First-principles data

Compound, Symmetry, Method, Zr root mean square displacement (1D RMSD) at 298 K [angstrom], Ga root mean square displacement (1D RMSD) at 298 K [angstrom], O root mean square displacement (1D RMSD) at 298 K [angstrom]
Zr₃GaO, Cmcm, r2SCAN, 0.065, 0.073, 0.073